Simulation summary

1. AgSc2CSn (P4/mmm, No. 123): BEEF-vdW density of states within about 0.2 eV of the Fermi level 0.410 states/eV per atom, shear modulus (Hill average) 53.11 GPa, Young's modulus (Hill average) 133.3 GPa, elastic constant C11 192.2 GPa, elastic constant C12 46.49 GPa, elastic constant C13 49.25 GPa
2. Sb4GaAs5 (I-4), on the lattice of In4GaAs5: MGGAC density of states within about 0.2 eV of the Fermi level 0.411 states/eV per atom
3. CsBi2 (Fd-3m, No. 227): DFT-r2SCAN (remark: doubtful: the k-mesh, or the interpolation on it, may be too coarse) density of states within about 0.2 eV of the Fermi level 0.319 states/eV per atom
4. CrCo (Pnma, No. 62), at 20 GPa: WC density of states within about 0.2 eV of the Fermi level 1.071 states/eV per atom
5. LaNiO2 (R-3m): MGGAC (remark: doubtful) density of states within about 0.2 eV of the Fermi level 1.198 states/eV per atom, spin polarisation near the Fermi level -100 %
6. BaNi2Si (Pmmn, No. 59): WC density of states within about 0.2 eV of the Fermi level 0.479 states/eV per atom
7. rock-salt TaC (Fm-3m): DFT-PBEsol density of states within about 0.2 eV of the Fermi level 0.305 states/eV per atom, mean Fermi velocity 9.788 10⁵ m/s
8. Fe7Co2 (P-3m1): DFT (LDA) density of states within about 0.2 eV of the Fermi level 0.766 states/eV per atom, spin polarisation near the Fermi level 15.92 %, largest spin moment on one atom 2.464 μB
9. V3GeN (Cmcm, No. 63): SCAN density of states within about 0.2 eV of the Fermi level 0.695 states/eV per atom
10. Pd2CuSn (Fm-3m, No. 225): LDA (VWN) density of states within about 0.2 eV of the Fermi level 0.398 states/eV per atom, mean Fermi velocity 8.847 10⁵ m/s
11. Pt3Al5 (Cmmm, No. 65): HISS density of states within about 0.2 eV of the Fermi level 0.197 states/eV per atom
12. Mo2Ir3Ni3 (P-6m2): DFT-PBEsol density of states within about 0.2 eV of the Fermi level 0.840 states/eV per atom
13. MoSeTe (P3m1), on the lattice of MnSeTe: DFT-HSE06 density of states within about 0.2 eV of the Fermi level 0.208 states/eV per atom, mean Fermi velocity 2.455 10⁵ m/s
14. La2Ni3MnSn4 (P-4m2, No. 115): AM05 (remark: not the ground state) density of states within about 0.2 eV of the Fermi level 0.682 states/eV per atom, spin polarisation near the Fermi level -4.91 %, largest spin moment on one atom 3.476 μB
15. Nb2NiAl3 (R-3m, No. 166): DFT-r2SCAN density of states within about 0.2 eV of the Fermi level 0.567 states/eV per atom, shear modulus (Hill average) 119.7 GPa, Young's modulus (Hill average) 290.8 GPa, elastic constant C11 325.7 GPa, elastic constant C12 72.93 GPa, elastic constant C13 99.74 GPa
16. Ca2Ni3As (R-3m, No. 166): DFT-r2SCAN density of states within about 0.2 eV of the Fermi level 0.541 states/eV per atom
17. Ga4AlN2Sb3 (R3m, No. 160): r²SCAN+D4 density of states within about 0.2 eV of the Fermi level 0.138 states/eV per atom
18. Mg6Rh2Pt (P-3m1, No. 164): MS0 density of states within about 0.2 eV of the Fermi level 0.252 states/eV per atom
19. Ag3PO4 (silver phosphate) (P-43m, No. 215): vdW-DF2 density of states within about 0.2 eV of the Fermi level 0.076 states/eV per atom
20. ZrSeTe (C2/m, No. 12), -0.8% uniaxial deformation along [010]: vdW-DF-cx density of states within about 0.2 eV of the Fermi level 0.147 states/eV per atom
21. FeCoGa (P3m1, No. 156), using the FeCoAl cell parameters: TASK density of states within about 0.2 eV of the Fermi level 0.702 states/eV per atom, spin polarisation near the Fermi level -51.79 %, largest spin moment on one atom 2.853 μB
22. Pt3Si (C2/m), -0.75% biaxial strain in the (001) plane: DFT-PBEsol density of states within about 0.2 eV of the Fermi level 0.214 states/eV per atom, energy relative to the unstrained cell 1.413 meV/atom, mean in-plane stress, positive in tension -2.031 GPa
23. In4NPAs2 (P3m1, No. 156), at 1 GPa: DFT-r2SCAN density of states within about 0.2 eV of the Fermi level 0.079 states/eV per atom
24. PtTa2Te6 (C2/m, No. 12), at 2 GPa: HSE12s density of states within about 0.2 eV of the Fermi level 0.326 states/eV per atom